[r²SCAN] La3CuO6 (P2/m), (001) surface, ending in half a plane of LaO2 over La: surface energy γ = 0.99 J/m2
[r²SCAN] Pr2Ta2O7Cl2 (C2/m, #12), (40-1) surface plane, Cl-terminated, with O beneath: surface energy γ = 0.83 J/m2
[r²SCAN] CFTS (I-42m, #121), (101) surface plane, terminated by a half-occupied layer of Sn, with S beneath: surface energy γ = 0.63 J/m2
[r²SCAN] Lu2TiO5 (Pnma, #62), (001) surface plane, LuO-terminated, with O beneath: surface energy γ = 1.37 J/m2
[r²SCAN] Y2CuZn2 (C2/m), (001) surface, ending in Zn over Cu: surface energy γ = 1.21 J/m2
[r²SCAN] Ca4RhAg (C2/c), (110) surface, ending in Ag over Ca: surface energy γ = 0.56 J/m2
[r²SCAN] C54 titanium disilicide, (111) surface plane, Si-terminated, with Si and Ti beneath: surface energy γ = 1.62 J/m2
[r²SCAN] WNiP2 (P6_3/mmc, #194), (0001) surface plane, terminated by a half-occupied layer of Ni, with P beneath: surface energy γ = 1.86 J/m2
[r²SCAN] MnNi2Al3 (P4/mmm, #123), (100) surface plane, terminated by a half-occupied layer of Al, with MnNi2 beneath: surface energy γ = 2.23 J/m2
[r²SCAN] Ti3Se4 (C2/m, #12), (001) surface plane, terminated by a half-occupied layer of Se, with a half-occupied layer of Ti, a half-occupied layer of Se and Ti beneath: surface energy γ = 0.82 J/m2
[r²SCAN] NdPtGa (Pnma), (001) surface, ending in Nd over Pt: surface energy γ = 1.47 J/m2
[r²SCAN] tungsten(VI) oxide (P2_1/c, #14), (010) surface plane, W-terminated, with O beneath: surface energy γ = 0.88 J/m2